Formula; Symmetry; Theory; Shear modulus G [GPa]; Modulus of elasticity in tension [GPa]
VBiCa2O6; Cmc21; r2SCAN+rVV10; 35; 90
GaNi2Y; P63/mmc; r2SCAN+rVV10; 48; 124
Ti8ON3; C2/m; r2SCAN meta-GGA; 83; 218
NiFe7; Im-3m; r2SCAN meta-GGA; 92; 238
1T-MnSe2; P-3m1; r2SCAN meta-GGA; 13; 34
MoTa8Zn7O28; P1; r2SCAN meta-GGA; 52; 137
Pb2Pa2O7; Cc; r2SCAN meta-GGA; 39; 99
Hg2MgSe3; Imm2; r2SCAN meta-GGA; 15; 40